Computed values

Al8P5Sb3 (space group Pm)
functional: r²SCAN
mean bond length between the Al site and its 4 nearest neighbours: 2.488 Å

NiAl2S4 (space group C2/m)
functional: rVV10
mean bond length between the Al site and its 4 nearest neighbours: 2.299 Å

AlGa3N3As (space group Cm)
functional: r²SCAN
mean bond length between the Al site and its 4 nearest neighbours: 2.024 Å

Al3Tl2P3S3 (space group Pm)
functional: HSE06
mean bond length between the Al site and its 4 nearest neighbours: 2.344 Å

Al2Ga2NAs3 (space group Cm)
functional: r²SCAN
mean bond length between the Al site and its 4 nearest neighbours: 2.342 Å

Al2PSb (space group Cm)
functional: r²SCAN
mean bond length between the Al site and its 4 nearest neighbours: 2.525 Å

In3AlAs3Sb (space group Pm)
functional: r²SCAN
mean bond length between the Al site and its 4 nearest neighbours: 2.561 Å

Al4TeSe2S (space group Pm)
functional: r2SCAN+D3(BJ)
mean bond length between the Al site and its 4 nearest neighbours: 2.493 Å